DFT results

* Au_5 cluster supported on a MoTe$_2$ monolayer, lowest heaped or upright form: r2SCAN+rVV10 min. d(Au–Au), intracluster 2.60 angstrom, closest contact with a surface Te atom 2.61 angstrom, Q$_{Bader}$ of the cluster -0.50 e, net Hirshfeld spin moment of the cluster 0.5 Bohr magnetons, adhesion energy relative to the free cluster frozen in its supported geometry (positive = bound) 2.94 eV